{"formula": "Hf2ZrSnO8", "sg": "P1", "case": "+1.6% uniaxial strain along [001]", "xc": "GGA-PBEsol", "lattice parameter along the a axis [Å]": 5.071, "lattice parameter b [Å]": 5.112, "length of lattice vector c [Å]": 5.450, "density ρ [g cm⁻³]": 8.242, "average distance from each atom to its closest neighbor [Å]": 2.040, "shortest Zr–neighbor distance in the first coordination shell [Å]": 2.040}
{"formula": "NbSnTe4", "sg": "P3m1", "xc": "PBE+D3(BJ)", "average DOS within approximately ±0.2 eV of the Fermi level [states/eV per atom]": 0.826}
{"formula": "AlGa2InS6", "sg": "R3", "xc": "HSE06@PBE", "theoretical VBM–CBM gap [eV]": 1.67}
{"formula": "Ge2S3Se", "sg": "P3m1", "case": "using the Sn2S3Se cell parameters", "xc": "HSEsol", "remark": "doubtful: the step to a band edge, which was taken from another method's bands, may not hold here", "theoretical minimum vertical band gap [eV]": 0.853}